DFT results

Formula & Case & Theory & Remark & r$_{min}$(Ni–Rh) measured from the solute [Å] & r$_{min}$(Ni–Al) measured from the solute [Å] & Bader charge of solute Ni [e] & Magnetic moment of the Ni solute (Hirshfeld) [μ_B] & Voronoi volume of the Ni solute [Å³] \\
\hline
Ni on the Al site at the coincidence interface between RhAl(110) and O-terminated α-quartz SiO$_2$(0001) & most stable site, one solute atom per 1.25 nm², matched at 10:6 surface cells, rotated by 0°, SiO2 strained by 0.9% and -1.1% & r2SCAN & an idealized interface, with no sites tried inside the SiO2; the partner has distorted & 2.47 & 2.87 & 0.20 & 0.92 & 13.0 \\